DFT results

tetragonal PbTiO3 (P4mm), Rh substituting for Pb, 1 in 8 / HSE / calculated energy gap between occupied and unoccupied states 2.155 eV / total magnetization of the cell 1 μ_B / maximum site-projected spin moment 0.840 μ_B
BaCs2I4 (C2/m) / HISS / calculated E_g (direct) 4.926 eV
La2Mg2Sb2N(001) slab (I4/mmm), thickness t = 8.0 Å / DFT-LDA (remark: doubtful: it includes the strain energy of another functional's geometry) / surface energy σ 0.52 J/m^2
CrHfSi (Pnma) / HISS / calculated band gap 0.00 eV
Al7Ag(11-20) slab (R-3m), thickness t = 5.7 Å / SOGGA (remark: doubtful: it includes the strain energy of another functional's geometry) / surface energy σ 1.22 J/m^2
Zn3Pt (Pm-3m), neutral hydrogen in an interstitial position (H_i), periodic cell with 32 atoms / r²SCAN / density of states within about 0.4 eV of the Fermi energy 0.243 states/eV per atom
VTiW2O8 (Pmm2), neutral vacant oxygen site (Va_O) (next to 1 V and 2 W), periodic cell with 24 atoms / r²SCAN (remark: doubtful) / density of states within about 0.4 eV of the Fermi energy 0.307 states/eV per atom / degree of spin polarisation around E_F 64.48 % / total magnetization of the cell 5.992 μ_B
α-PbO (P4/nmm), Ti substituting for Pb, 1 in 16 / r²SCAN (remark: doubtful: it includes the strain energy of another functional's geometry) / ΔE_sub -2.29 eV
GaIn3As3Sb (R3m) / HSE / calculated maximum bandgap in the neighbourhood of the Fermi energy 0.347 eV / calculated energy gap between occupied and unoccupied states 0.347 eV
Au2Pd10SbAs (I4/mmm) / rMS-RPBEl / density of states within about 0.4 eV of the Fermi energy 0.549 states/eV per atom
AuAl (Pnma), (100) surface, 6.2 Å film / r²SCAN+SOC / surface energy σ 1.19 J/m^2
Cs2AgInCl6 (I4/mmm), Te substituting for Cl, 1 in 18 / HLE17 / total magnetization of the cell 1.022 μ_B / maximum site-projected spin moment 0.511 μ_B
Cd2Zn2Fr4Sb3As (Imm2) / HSE / enthalpy of mixing ΔH_mix from the P-6m2 end members Fr2ZnCdAs2 and Fr2ZnCdSb2 24.37 meV atom⁻¹
CaZrP (P4/nmm) / MGGAC / density of states within about 0.2 eV of the Fermi energy 0.243 states/eV per atom
wurtzite-stannite CdCu2SiS4, selenium-on-copper substitution (Se_Cu), substitution level 1/8 / r²SCAN+rVV10 / total magnetization of the cell 0.971 μ_B / maximum site-projected spin moment 0.220 μ_B
ZnAgYLa (F-43m) / MACE-MPA-0 (machine-learned potential) / v_L (polycrystal) 3.486 km/s / polycrystalline transverse sound velocity 1.778 km/s / θ_D from the mean sound velocity 201.0 K